First-principles data

| Crystal | Symmetry | Case | Method | Density of electronic states g(E) within roughly 0.4 eV on either side of the Fermi level [states/eV per atom] |
|---|---|---|---|---|
| TaNbN2 | P-6m2 | O substituting for N, 1 in 24 | r²SCAN | 0.133 |